Calculated properties

formula	space group	system	theory	remark	result	experiment
ZnCd2In3P3Se3	Cm	-	M06-HF	-	calculated band gap 6.14 eV	-
BaSr2AlO4F	I4/mcm	In substituting for Sr, 1 in 8	OFR2	-	net spin moment of the cell 1 μB; largest spin moment on one atom 0.400 μB	-
MgCd2S3	P3m1, #156	-	HSE06 hybrid DFT	-	calculated widest gap near the Fermi level 2.543 eV; calculated gap between filled and empty levels 2.543 eV	-
Y5PdAl4	P4/mmm, #123	-	r2SCAN meta-GGA	-	lattice constant a 3.574 Å; lattice constant c 18.02 Å; density 4.753 g/cm³; mean distance to the nearest neighbour 3.093 Å; shortest distance between two atoms 3.042 Å	-
Ca2MgIn3Zn8	P-4m2, #115	-	r2SCAN meta-GGA	-	volume 19.9 Å³ per atom	-
RbNiC2N2Cl	I4/mmm	-	PBEsol+DMFT	-	largest lasting moment of a d shell in the paramagnet 1.781 μB; largest instantaneous moment of a d shell 1.857 μB	-
Fe4RhNi3	Pmma, #51	neutral antisite rhodium on the nickel sublattice (site 3 of 3), supercell size: 32 atoms	r2SCAN meta-GGA	doubtful: the cells may differ in a second way, such as a distortion that only some of them made, so their differences needn't come from the stated change	mean outward shift of the defect site's first shell of neighbours 0.049 Å; largest shift of a host atom 0.189 Å	-
clinopyroxene CaZnGe2O6	-	(0 0 1) face, 10.5 Å thick film	DFT-LDA	-	ionization potential 6.50 eV	-
Ru5NiAl6	P4/mmm, #123	palladium at the ruthenium position (site 2 of 3), on 1 of 20 sublattice sites	DFT (PBEsol)	-	density of states within about 0.4 eV of the Fermi level 0.608 states/eV per atom	-
Ni3Co	P6_3/mmc, #194	-	HSE12s	doubtful: the cell isn't fully relaxed	net moment 1.29 μB per atom	Co0.25Ni0.75 (alloy, fcc, Fm-3m): saturation moment per atom = 0.876 μB (298 K)
Ga6N4PAs	P3m1, #156	neutral vacancy on the gallium sublattice (site 1 of 6), supercell size: 36 atoms	r2SCAN meta-GGA	doubtful: the moment doesn't fit the electron count, so bands are partly filled on this k-mesh	calculated gap between filled and empty levels 0.000 eV	-
Pd2B	Pnnm, #58	(0 0 1) face, 6.2 Å thick film	DFT (PBEsol)	-	work function 5.02 eV	-
ferroelectric rubidium dihydrogen orthophosphate	-	neutral vacancy on the hydrogen sublattice, supercell size: 32 atoms	r2SCAN meta-GGA	-	calculated widest gap near the Fermi level 5.095 eV; calculated gap between filled and empty levels 0.745 eV	-
ordered BeSn0.5Si0.5As2	I-4, #82	gallium at the beryllium position (site 2 of 2), on 1 of 10 sublattice sites	r2SCAN meta-GGA	-	calculated widest gap near the Fermi level 0.947 eV; calculated gap between filled and empty levels 0.000 eV	-
ordered MoSTe0.5Se0.5	Imm2, #44	-	r2SCAN meta-GGA	-	density of states within about 0.4 eV of the Fermi level 0.557 states/eV per atom	-
Ru2Zn11In	Pmma, #51	middle dopant–dopant configuration	optB88-vdW	doubtful: it includes the strain energy of another functional's geometry	interaction energy of the pair (negative for attraction) -0.107 eV	-
ordered Hf0.5Zr0.5Cu3	R-3, #148	-	DFT (PBEsol)	-	elastic constant C33 290.9 GPa; elastic constant C44 18.34 GPa; Poisson's ratio (Hill average) 0.403; longitudinal speed of sound in a polycrystal 4.484 km/s; transverse speed of sound in a polycrystal 1.806 km/s; elastic Debye temperature 253.0 K	-
chalcopyrite copper thiogallate	-	iron at the gallium position, on 1 of 8 sublattice sites	DFT (PBEsol)	-	substitution energy 1.28 eV	-
Au4Si	C2221	(001) surface, 7.8 Å film	DFT (PBEsol)	-	surface energy 0.95 J/m²	-
PtSn4	P4/nbm	(001) surface, 11.2 Å film	r2SCAN meta-GGA	-	mean distance to the nearest neighbour 2.794 Å; distance between the film's outermost nuclei 8.520 Å; shortest distance between two atoms 2.747 Å	-
TiWP2	P-3m1	-	DFT (PBEsol)	-	density of states within about 0.4 eV of the Fermi level 0.440 states/eV per atom	-
Ba3PtAs4	Immm, #71	neutral vacancy on the barium sublattice (8-fold site), supercell size: 40 atoms	r2SCAN meta-GGA	-	mean outward shift of the defect site's first shell of neighbours 0.058 Å; largest shift of a host atom 0.288 Å	-
Ca6Sn2O	Fm-3m	Pb substituting for Sn, 1 in 8	DFT (PBEsol)	-	substitution energy 0.31 eV	-
Ba7Sb4O	C2/m, #12	neutral vacancy on the antimony sublattice (7-fold site), supercell size: 36 atoms	r2SCAN+rVV10	-	net spin moment of the cell 0.972 μB; largest spin moment on one atom 0.050 μB	-
C15 LaRh2	Fd-3m, #227	gold at the rhodium position, on 1 of 16 sublattice sites	DFT (PBEsol)	-	substitution energy -0.15 eV	-
hexagonal YGaO3	P6_3cm, #185	manganese at the gallium position, on 1 of 6 sublattice sites	HSE06 hybrid DFT	-	substitution energy -0.09 eV	-
Nb3Ir4Zn	P4/mmm, #123	(1 1 0) face, 10.1 Å thick film	SOGGA	doubtful: it includes the strain energy of another functional's geometry	surface energy 3.00 J/m²	-
PdCu4Zn5	P4/mmm, #123	(1 1 0) face, 6.3 Å thick film	DFT (PBEsol)	doubtful: the cells may differ in a second way, such as a distortion that only some of them made, so their differences needn't come from the stated change	surface energy 1.36 J/m²	-
pentavanadium trisilicide	I4/mcm, #140	-	DFT (PBEsol)	-	calculated band gap 0.00 eV	band gap = 0 eV (metallic, no gap)
TaCu	P4/nmm, #129	-	DFT (PBEsol)	-	elastic Debye temperature 243.2 K	-
rutile molybdenum(IV) oxide	P4_2/mnm, #136	(1 1 0) face, 13.1 Å thick film	HSE06 hybrid DFT	-	net moment 0.67 μB per atom	-
TaNbNi	Fmmm, #69	(1 1 0) face, 8.4 Å thick film	HSE12s	-	work function 4.09 eV	-